Relaxed structures from a DFT study of these cases:
- an O vacancy with added NH near the interface of amorphous SiO2 on amorphous InGaZnO4
- an O vacancy near the interface of amorphous SiO2 on amorphous InGaZnO4

They can include metastable forms and reference structures, such as a clean host or a free molecule. Learned potentials proposed many of the starting structures, and made any amorphous part.

A periodic cell (Ga20In20O150Si35Zn20), relaxed in r2SCAN:
245
Lattice="11 0 0 0 11 0 0 0 26.3236" pbc="T T T"
O 6.813 4.551 0.104
O 7.689 10.094 0.137
Si 9.351 10.071 0.1
O 4.734 10.302 0.057
O 6.698 1.885 0.403
Zn 8.762 2.092 0.436
O 9.947 0.555 0.463
Zn 0.481 5.787 0.475
O 1.627 7.438 0.514
O 1.984 2.369 0.608
O 4.56 3.699 0.641
O 2.038 10.296 0.694
Ga 6.248 0.136 0.779
O 9.59 6.035 0.956
O 6.624 7.534 1.12
In 5.403 5.823 1.161
O 10.004 9.05 1.173
In 0.854 0.79 1.5
In 8.606 7.585 1.78
O 9.076 3.285 1.923
Zn 2.893 3.64 1.909
Ga 1.127 8.651 1.934
O 1.09 4.705 2.057
O 6.167 10.734 2.538
Ga 10.679 3.643 2.716
O 4.091 5.539 2.726
O 2.806 8.567 2.883
Zn 4.683 9.435 2.857
O 0.734 10.257 3.035
O 0.486 2.04 3.107
Zn 7.793 2.507 3.117
O 0.145 7.423 3.058
O 5.944 2.816 3.154
O 8.12 8.465 3.578
O 3.707 10.996 3.603
O 3.365 3.106 3.723
O 6.736 5.462 3.747
Zn 0.978 5.8 3.746
Ga 5.093 4.353 3.824
Zn 7.686 10.318 3.828
Zn 3.569 7.067 3.93
O 8.611 1.01 3.964
In 5.271 1.168 4.187
Ga 2.256 10.053 4.152
O 10.413 4.489 4.39
O 5.104 8.224 4.386
In 10.654 0.754 4.557
In 9.977 8.12 4.602
Zn 6.78 7.264 4.668
In 8.3 4.68 4.99
Ga 2.681 2.246 5.178
O 2.24 6.247 5.177
O 1.732 0.66 5.378
O 9.984 9.987 5.354
O 6.491 10.879 5.366
O 8.586 6.701 5.506
O 7.177 3.043 5.648
O 4.711 4.782 5.609
O 2.209 9.022 5.696
O 4.364 1.939 6.036
Zn 5.29 9.346 6.012
O 10.061 1.865 6.274
Zn 10.892 3.641 6.254
In 7.965 1.166 6.394
O 1.873 3.472 6.403
Ga 3.051 4.999 6.454
O 10.786 7.644 6.617
Ga 5.631 3.524 6.749
Ga 1.652 7.538 6.708
O 6.478 7.996 6.846
O 9.42 4.655 7.141
Ga 9.422 6.494 7.165
Zn 10.245 9.718 7.233
In 2.22 10.496 7.253
O 4.346 10.234 7.445
O 8.46 10.442 7.649
O 6.65 4.844 7.719
Ga 4.637 0.997 7.816
O 6.255 1.842 7.781
O 2.182 6.043 7.751
O 4.024 3.98 7.963
Ga 7.558 8.905 7.997
Zn 10.443 1.528 8.247
Zn 5.89 6.622 8.222
O 0.407 10.878 8.203
O 1.775 8.62 8.342
O 2.869 1.266 8.425
Ga 2.421 3.066 8.51
Ga 8.085 3.972 8.549
O 8.67 7.422 8.543
O 8.623 2.172 8.616
O 0.574 3.14 8.873
O 4.497 7.793 8.88
In 2.713 7.053 9.535
Ga 6.956 1.496 9.596
O 6.989 9.286 9.709
O 5.195 0.657 9.819
Zn 4.996 4.213 9.758
O 9.098 4.919 9.869
In 4.909 9.514 9.915
Zn 1.039 9.656 9.917
O 6.754 3.362 10.037
Ga 10.681 3.999 10.227
O 6.493 6.352 10.152
O 3.244 3.155 10.293
Ga 8.3 6.576 10.267
O 3.971 5.718 10.728
O 10.483 10.571 10.653
O 3 10.115 10.829
In 3.252 1.177 10.895
In 8.599 9.76 10.927
O 7.883 0.888 11.145
O 1.548 8.018 11.07
O 0.761 5.064 11.284
O 9.344 7.652 11.293
O 9.929 2.804 11.457
Zn 2.698 4.477 11.55
Ga 10.622 1.071 11.713
Ga 5.423 6.545 11.727
O 1.36 1.602 11.922
In 7.826 3.044 11.887
O 4.957 8.395 12.044
In 0.214 6.994 12.264
O 5.806 2.654 12.527
O 7.317 6.193 12.526
In 2.821 8.963 12.714
O 7.643 9.406 12.763
O 3.697 1.097 13
Zn 0.427 4.068 13.077
O 7.523 4.841 13.051
O 9.943 0.105 13.224
Zn 7.926 0.366 13.275
O 4.647 5.695 13.327
Zn 8.452 7.731 13.39
O 2.389 4.383 13.474
O 2.261 7.025 13.472
O 6.021 0.158 13.599
Si 5.165 1.548 13.559
O 10.323 5.607 13.623
O 10.378 8.424 13.601
Ga 5.867 9.248 13.552
O 1.338 10.229 13.776
O 8.293 2.226 13.902
In 1.833 1.385 13.989
Si 3.131 5.759 14.003
Si 10.75 9.92 14.049
O 10.97 2.579 14.149
In 5.87 4.16 14.311
O 4.112 9.32 14.474
O 6.648 7.966 14.653
O 5.086 2.376 14.928
Si 9.528 2.582 14.911
Si 9.81 5.534 15.166
O 8.688 6.696 15.397
O 9.206 4.071 15.473
O 3.38 5.741 15.598
O 10.257 10.084 15.588
O 6.367 5.437 15.751
Si 7.06 6.858 15.754
O 2.195 1.938 15.87
O 0.1 5.741 16.111
Si 4.109 9.712 16.072
O 9.654 1.576 16.165
O 5.376 10.684 16.282
Si 9.461 0.037 16.622
O 2.771 10.48 16.552
O 7.872 10.769 16.614
O 4.339 8.451 17.04
Si 2.522 1.004 17.119
O 4.41 3.811 17.087
Si 3.596 5.193 17.11
O 6.787 7.444 17.243
Si 6.485 0.247 17.296
O 6.338 1.858 17.434
Si 0.577 5.548 17.634
O 2.096 4.992 17.717
Si 5.325 7.539 17.946
O 3.816 1.457 17.995
Si 4.974 2.582 17.957
O 4.475 6.17 18.062
O 10.028 10.76 18.102
O 1.308 1.03 18.178
O 0.527 7.029 18.293
O 10.56 4.565 18.428
O 6.34 10.625 18.788
Si 10.964 0.74 18.988
O 10.074 2.072 19.223
O 5.332 3.127 19.447
O 5.683 8.153 19.41
O 2.553 8.139 19.628
Si 10.316 3.587 19.695
Si 1.1 7.42 19.737
Si 5.793 9.683 19.968
O 0.342 0.071 20.4
O 3.114 4.114 20.426
O 4.266 10.006 20.422
O 0.099 8.445 20.486
O 0.638 3.549 20.617
O 9.059 4.098 20.602
O 1.271 6.078 20.613
Si 4.685 3.895 20.692
O 5.306 5.382 20.901
Si 3.277 8.831 20.913
Si 1.736 4.612 21.078
Si 0.568 9.769 21.308
O 6.676 9.86 21.303
O 4.001 7.652 21.771
O 2.109 9.555 21.768
O 4.886 3.036 22.051
Si 4.997 6.421 22.102
Si 8.764 3.994 22.189
O 7.465 3.091 22.496
O 6.43 7.017 22.509
O 1.877 4.679 22.682
O 10.731 9.936 22.654
Si 6.688 10.421 22.839
O 6.014 0.887 22.945
O 10.106 3.428 22.893
O 8.53 5.456 22.888
O 8.857 8.097 22.869
Si 6.052 2.489 23.027
Si 7.851 6.892 23.231
O 8.262 10.658 23.187
O 4.338 5.54 23.322
Si 9.392 9.536 23.41
Si 2.899 5.006 23.878
O 6.014 9.406 23.875
Si 10.519 3.407 24.459
O 5.756 2.967 24.553
O 0.686 2.297 24.667
O 2.953 3.619 24.74
O 2.33 6.268 24.735
O 7.62 6.88 24.846
O 2.93 0.837 25.042
O 2.919 8.996 25.019
O 9.768 9.494 24.977
O 10.844 4.864 25.12
O 9.07 3.099 25.186
Si 2.189 2.293 25.315
In 6.126 8.404 25.612
In 8.657 5.181 25.692
Si 2.809 7.498 25.686
Si 3.159 10.407 25.837
O 4.349 7.17 26.143
Si 5.874 3.227 26.152
